At the SOGGA level, the (100) surface of MnFe2Ni3 in C2/m (7.4 Å film) shows a magnetic moment of 1.9 Bohr magnetons per atom.

At the HSE12s level, the (101̄0) facet of WCoGe in P6̄2m (5.2 Å film) shows a magnetic moment of 0.8 Bohr magnetons per atom.

According to DFT-LDA, AuBe5-type HfNi₅ has a magnetic moment of 0.0 Bohr magnetons per atom.

According to r2SCAN+rVV10, the (010) facet of double perovskite Y₂CoMnO₆ (8.3 Å film) has a magnetic moment of 0.7 Bohr magnetons per atom.

At the r2SCAN+rVV10 level, CoC4N2H4Cl2 in Cmmm shows a magnetic moment of 0.2 Bohr magnetons per atom.

At the r2SCAN meta-GGA level, the (010) facet of Fe₃B (triiron boride) in Pnma (6.5 Å film) shows a magnetic moment of 2.0 Bohr magnetons per atom.

According to r2SCAN meta-GGA, the (010) facet of FeGeOS in P2₁2₁2₁ (7.2 Å film) has a magnetic moment of 0.6 Bohr magnetons per atom.

At the DFT (PBEsol) level, a (100)-oriented film of Fe₂Co₃Ni₂ (about 8 Å thick (on the ordered crystal's own axes), with Ru for the outermost Fe) shows a magnetic moment of 1.5 Bohr magnetons per atom.

According to DFT (PBEsol), Cr₂Ir₃Rh₉Pd₂ in Fmm2 (remark: doubtful) has a magnetic moment of 0.0 Bohr magnetons per atom.

At the rVV10 level, CoNi2 in P-3m1 shows a magnetic moment of 1.0 Bohr magnetons per atom.

At the r2SCAN meta-GGA level, a (100)-oriented film of CuFeSb (about 8 Å thick, with Mn for the outermost Cu) shows a magnetic moment of 1.4 Bohr magnetons per atom.

At the DFT (PBEsol) level, the (110) facet of Heusler TiCo₂Sn (4.2 Å film) shows a magnetic moment of 0.0 Bohr magnetons per atom.

At the HSE12 level, a (001)-oriented film of ZrTiSn (about 8 Å thick (on the ordered crystal's own axes)) shows a magnetic moment of 0.7 Bohr magnetons per atom.

According to r2SCAN meta-GGA, Ba₂RhNi in R3m has a magnetic moment of 0.2 Bohr magnetons per atom.

According to r2SCAN meta-GGA, V₂CoNi₅ in I4/mmm (remark: doubtful) has a magnetic moment of 0.2 Bohr magnetons per atom.

According to HSE06 hybrid DFT, the (100) facet of dittmarite-type KH₂NiPO₅ (8.3 Å film) has a magnetic moment of 0.2 Bohr magnetons per atom.

At the DFT (PBEsol) level, FeCo₂Ga in Fm3̄m shows a magnetic moment of 1.2 Bohr magnetons per atom. Experimentally, FeCo2Ga (Fm-3m) has a saturation moment per atom of 1.29 μB.

At the DFT (PBEsol) level, the (001) facet of GdAg₂ in I4/mmm (13.9 Å film) shows a magnetic moment of 2.4 Bohr magnetons per atom.

According to r2SCAN meta-GGA, BaNiO₂ in P3₁21 has a magnetic moment of 0.5 Bohr magnetons per atom.

At the HSE03 level, MnCo3Fe6Ni6 in I4mm shows a magnetic moment of 2.0 Bohr magnetons per atom.

According to HSE06 hybrid DFT, the (101) facet of Zr₅Fe₄Rh in P4/mmm (6.2 Å film) has a magnetic moment of 0.6 Bohr magnetons per atom.

At the r2SCAN meta-GGA level, the (110) facet of CrFeSb₄ in P2/m (5.5 Å film) shows a magnetic moment of 0.5 Bohr magnetons per atom.

According to DFT (PBEsol), the (010) surface of La2FeGe4 in Amm2 (8.7 Å film) has a magnetic moment of 0.1 Bohr magnetons per atom.

At the WC level, VPd₃ in P6₃/mmc shows a magnetic moment of 0.3 Bohr magnetons per atom.